Simulation summary

formula & space group & case & method & result \\
\hline
Er$_2$RhGa$_3$ & Cm & - & r²SCAN+rVV10 & mass density 9.50 g/cc; energy relative to competing phases 49 meV atom⁻¹; electronic DOS g(E$_F$) 0.52 per eV per atom \\
Ag$_2$MgGeO$_4$ & Pc & - & DFT (r2SCAN) & mass density 5.66 g/cc; energy relative to competing phases 41 meV atom⁻¹; atomisation energy per atom 4.30 eV per atom \\
Ba$_4$Ti$_3$O$_{10}$ & Fmm2 & - & DFT (r2SCAN) & mass density 5.95 g/cc; energy relative to competing phases 4 meV atom⁻¹; atomisation energy per atom 6.32 eV per atom \\
ZrTiPd & Amm2 & - & DFT (r2SCAN) & mass density 7.52 g/cc; energy relative to competing phases 49 meV atom⁻¹; atomisation energy per atom 5.25 eV per atom; electronic DOS g(E$_F$) 1.12 per eV per atom \\
Mn$_3$FeAl$_4$ & P4/mmm & - & DFT (r2SCAN) & mass density 5.00 g/cc; energy relative to competing phases 2 meV atom⁻¹; atomisation energy per atom 3.90 eV per atom; electronic DOS g(E$_F$) 0.46 per eV per atom \\
TiTaOs2 & Fm-3m & - & DFT (r2SCAN) & mass density 16.54 g/cc; energy relative to competing phases 33 meV atom⁻¹; atomisation energy per atom 7.79 eV per atom; electronic DOS g(E$_F$) 0.72 per eV per atom \\
TlAsO$_3$ & R-3 & - & r²SCAN+rVV10 & mass density 6.99 g/cc; energy relative to competing phases -28 meV atom⁻¹; atomisation energy per atom 4.08 eV per atom \\
Au$_2$Bi$_3$ & P6$_3$/mmc & - & r²SCAN+rVV10 & mass density 12.56 g/cc; energy relative to competing phases 28 meV atom⁻¹; atomisation energy per atom 3.03 eV per atom; electronic DOS g(E$_F$) 0.37 per eV per atom \\
KCu$_2$Ga$_3$ & Cmcm & - & DFT (r2SCAN) & mass density 5.71 g/cc; energy relative to competing phases 21 meV atom⁻¹; atomisation energy per atom 3.01 eV per atom; electronic DOS g(E$_F$) 0.39 per eV per atom \\
Cu48Sn15As & Fmm2 & no spin & DFT (r2SCAN) & mass density 9.11 g/cc; atomisation energy per atom 3.70 eV per atom; electronic DOS g(E$_F$) 0.241 per eV per atom \\
GeMoO$_4$ & C2/m & - & r²SCAN+U & mass density 6.20 g/cc; energy relative to competing phases 34 meV atom⁻¹ \\
SmAgO$_2$ & R-3m & - & DFT (r2SCAN) & mass density 6.80 g/cc; energy relative to competing phases 13 meV atom⁻¹ \\